compound	space group	case	method	result
CuSn2	Fm-3m	-	DFT (LDA)	lowest optical phonon frequency at Γ (imaginary shown as negative) 119.4 1/cm
Cd₄STe₃	#160	-	Stillinger-Weber (force field)	lowest optical phonon frequency at Γ (imaginary shown as negative) 38.81 1/cm
Cd₂HgS₃	#156	-	DFT-r2SCAN	lowest optical phonon frequency at Γ (imaginary shown as negative) 25.53 1/cm; directionally averaged lattice thermal conductivity κL at 300 K 2.251 W/m-K; 300 K lattice thermal conductivity (LTC) transverse to the c axis 2.614 W/m-K; c-axis lattice thermal conductivity at 300 K 1.525 W/m-K; average lattice thermal conductivity of the isotopically pure crystal at 300 K 2.290 W/m-K
Zn₂Cd₃Se₂Te₃	#44	at 2 GPa	DFT-r2SCAN	lowest optical phonon frequency at Γ (imaginary shown as negative) 26.24 1/cm
magnesium boron nitride	#176	-	DFT-r2SCAN	lowest optical phonon frequency at Γ (imaginary shown as negative) 234.5 1/cm; directionally averaged lattice thermal conductivity κL at 300 K 13.93 W/m-K; 300 K lattice thermal conductivity (LTC) transverse to the c axis 13.96 W/m-K; average lattice thermal conductivity of the isotopically pure crystal at 300 K 14.35 W/m-K
MgCdZnS₃	#1	keeping the MgCdZnSe₃ lattice	DFT-r2SCAN	lowest optical phonon frequency at Γ (imaginary shown as negative) 60.40 1/cm; average electronic part of the relative permittivity 4.869; mean long-wavelength refractive index 2.207
LiAg3TiSe4	P-43m	-	LDA+U	lowest optical phonon frequency at Γ (imaginary shown as negative) 31.09 1/cm; average electronic part of the relative permittivity 7.279; mean long-wavelength refractive index 2.698; optical birefringence (extraordinary minus ordinary) 0.000
TaGe	#109	-	DFT-HSE06	lowest optical phonon frequency at Γ (imaginary shown as negative) 87.91 1/cm